Calculated properties

Crystal	Symmetry	Functional	Magnetic moment [μB/atom]
RuBe3	I4/mmm	r2SCAN	0.00